Calculated properties

Within DFT (r2SCAN), Zn/Ge co-substituted AlN in the layered hexagonal phase, kept flat, with cation-site fractions of 16.7% and 16.7%, respectively (stress-free, Al₃₂Zn₈Ge₈N₄₈ SQS supercell, one configuration) (remark: not checked against measurements) is found to have a total energy difference with respect to the wurtzite phase of 344.6 meV per formula unit.
ZB GaN containing 4.17% lithium and 4.17% niobium (cation basis) (stress-free, Ga₄₄Li₂Nb₂N₄₈ SQS supercell, one configuration) was studied in DFT (PBEsol) (remark: not checked against measurements), where its total energy difference with respect to the wurtzite phase equals 41.6 meV per formula unit.
B1-phase ZnO with Na occupying 25% and In occupying 25% of cation sites (stress-free, Zn₂₄Na₁₂In₁₂O₄₈ SQS supercell, one configuration) was studied in HSE06 on r²SCAN+rVV10 geometries (remark: the same calculation in r2SCAN+rVV10 missed its lab check), where its total energy difference with respect to the wurtzite phase equals -48.3 meV per formula unit.
Within r²SCAN+rVV10, In-doped zinc-blende Zn₀.₆₇Mg₀.₃₃O (8.33% of cation sites) with 4.17% compensating cation vacancies (stress-free, Zn₂₆Mg₁₆In₄O₄₈ SQS supercell, one configuration) (remark: not checked against measurements) is found to have a total energy difference with respect to the wurtzite phase of 50.9 meV per formula unit.
Li/Ti co-substituted GaN in the layered hexagonal phase, kept flat, with cation-site fractions of 8.33% and 16.7%, respectively (stress-free, Ga₃₆Ti₈Li₄N₄₈ SQS supercell, one configuration) was studied in DFT (PBEsol) (remark: not checked against measurements), where its total energy difference with respect to the wurtzite phase equals 264.4 meV per formula unit.
Within DFT (PBEsol), Zn/Ge co-substituted AlN in the layered hexagonal phase, kept flat, with cation-site fractions of 8.33% and 8.33%, respectively (stress-free, Al₄₀Zn₄Ge₄N₄₈ SQS supercell, one configuration) (remark: not checked against measurements) is found to have a total energy difference with respect to the wurtzite phase of 235.2 meV per formula unit.
Within HSE06 on r²SCAN+rVV10 geometries, Ti-doped zinc-blende ZnO (4.17% of cation sites) with 4.17% compensating cation vacancies (stress-free, Zn₄₄Ti₂O₄₈ SQS supercell, one configuration) (remark: not checked against measurements) is found to have a total energy difference with respect to the wurtzite phase of 24.8 meV per formula unit.
Within DFT (PBEsol), the zinc-blende phase of Al₀.₆₇Sc₀.₃₃N in which hafnium substitutes for 2.08% of the cations and carbon for 2.08% of the anions (stress-free, Al₃₁Sc₁₆HfCN₄₇ SQS supercell, one configuration) (remark: not checked against measurements) is found to have a total energy difference with respect to the wurtzite phase of 108.5 meV per formula unit.
ZnO:Mn (16.7 cat%), layered hexagonal structure with the layers fixed flat (stress-free, Zn₄₀Mn₈O₄₈ SQS supercell, one configuration) was studied in r²SCAN+rVV10 (remark: not checked against measurements; a structure has almost no gap, so the k-mesh may be too coarse; sensitive to the k-mesh or electronic state), where its total energy difference with respect to the wurtzite phase equals 88.8 meV per formula unit.
zinc blende Zn0.67Mg0.33O with uncompensated vacancies on 4.17% of the O sites (stress-free, Zn₃₂Mg₁₆O₄₆ SQS supercell, one configuration) was studied in DFT (PBEsol) (remark: not checked against measurements), where its total energy difference with respect to the wurtzite phase equals 25.2 meV per formula unit.
Within DFT (PBEsol), ZnO:Co (4.17 cat%), layered hexagonal structure with the layers fixed flat (stress-free, Zn₄₆Co₂O₄₈ SQS supercell, one configuration) (remark: not checked against measurements; a structure has almost no gap, so the k-mesh may be too coarse) is found to have a total energy difference with respect to the wurtzite phase of 121.8 meV per formula unit.
Within r²SCAN+rVV10, layered hexagonal (held flat) Zn0.67Mg0.33O with Sn on 4.17% of the cation sites and compensating vacancies on 4.17% of the cation sites (stress-free, one quasi-random Zn28Mg16Sn2O48 cell) (remark: not checked against measurements) is found to have a total energy difference with respect to the wurtzite phase of 8.3 meV per formula unit.
ZB GaN containing 12.5% lithium and 25% silicon (cation basis) (stress-free, Ga₃₀Si₁₂Li₆N₄₈ SQS supercell, one configuration) was studied in DFT-LDA (remark: not checked against measurements), where its total energy difference with respect to the wurtzite phase equals 41.8 meV per formula unit.
Within r²SCAN+rVV10, Sc-doped zinc-blende ZnO (12.5% of cation sites) with 6.25% compensating cation vacancies (stress-free, Zn₃₉Sc₆O₄₈ SQS supercell, one configuration) (remark: not checked against measurements) is found to have a total energy difference with respect to the wurtzite phase of 30.4 meV per formula unit.
Within DFT-LDA, rocksalt-structured Zn₀.₆₇Mg₀.₃₃O with substitutional Sr at a cation fraction of 16.7% (stress-free, Zn₂₄Mg₁₆Sr₈O₄₈ SQS supercell, one configuration) (remark: the same calculation in r2SCAN+rVV10 missed its lab check) is found to have a total energy difference with respect to the wurtzite phase of 48.3 meV per formula unit.
Within HSE06 on r²SCAN+rVV10 geometries, layered hexagonal (held flat) GaN with Sr on 4.17% of the cation sites and Hf on 4.17% of the cation sites (stress-free, one quasi-random Ga44Sr2Hf2N48 cell) (remark: not checked against measurements) is found to have a total energy difference with respect to the wurtzite phase of 431.5 meV per formula unit.
Mg/Ti co-substituted Al₀.₆₇Sc₀.₃₃N in the layered hexagonal phase, kept flat, with cation-site fractions of 4.17% and 4.17%, respectively (stress-free, Al₂₈Sc₁₆Ti₂Mg₂N₄₈ SQS supercell, one configuration) was studied in HSE06 on r²SCAN+rVV10 geometries (remark: not checked against measurements), where its total energy difference with respect to the wurtzite phase equals 40.7 meV per formula unit.
zinc blende AlN with C on 4.17% of the anion sites and O on 4.17% of the anion sites (Al₄₈C₂N₄₄O₂ periodic cell, no epitaxial constraint, relaxed lattice) was studied in DFT (PBEsol) (remark: not checked against measurements), where its total energy difference with respect to the wurtzite phase equals 45.1 meV per formula unit.
Within DFT (r2SCAN), Zn/Hf co-substituted Al₀.₆₇Sc₀.₃₃N in the layered hexagonal phase, kept flat, with cation-site fractions of 4.17% and 4.17%, respectively (stress-free, Al₂₈Sc₁₆Hf₂Zn₂N₄₈ SQS supercell, one configuration) (remark: not checked against measurements) is found to have a total energy difference with respect to the wurtzite phase of 66.0 meV per formula unit.
layered hexagonal (held flat) GaN with Ca on 16.7% of the cation sites and Nb on 8.33% of the cation sites (stress-free, one quasi-random Ga36Ca8Nb4N48 cell) was studied in DFT (PBEsol) (remark: not checked against measurements), where its total energy difference with respect to the wurtzite phase equals 294.0 meV per formula unit.
ZB GaN containing 8.33% magnesium and 8.33% tin (cation basis) (stress-free, Ga₄₀Mg₄Sn₄N₄₈ SQS supercell, one configuration) was studied in DFT (PBEsol) (remark: not checked against measurements), where its total energy difference with respect to the wurtzite phase equals 4.0 meV per formula unit.
Within r²SCAN+rVV10, B1-phase ZnO with Na occupying 16.7% and Y occupying 16.7% of cation sites (stress-free, Zn₃₂Na₈Y₈O₄₈ SQS supercell, one configuration) (remark: this method missed its lab check) is found to have a total energy difference with respect to the wurtzite phase of -36.5 meV per formula unit.
Within r²SCAN+rVV10, rocksalt-structured AlN with substitutional Fe at a cation fraction of 8.33% (stress-free, Al₄₄Fe₄N₄₈ SQS supercell, one configuration) (remark: this method missed its lab check; a structure wasn't relaxed in its final electronic state; an electronic state is unsure) is found to have a total energy difference with respect to the wurtzite phase of 305.6 meV per formula unit.
Within DFT-LDA, (Si, C)-codoped rock-salt AlN with 2.08% of the cations replaced by Si and 2.08% of the anions by C (stress-free, Al₄₇SiCN₄₇ SQS supercell, one configuration) (remark: the same calculation in r2SCAN+rVV10 missed its lab check) is found to have a total energy difference with respect to the wurtzite phase of 218.6 meV per formula unit.